First-principles data

r²SCAN+rVV10 run on PbS₃ in Aea2, No. 41, element: S finished: energy of a vacancy of S in a face = 0.11 eV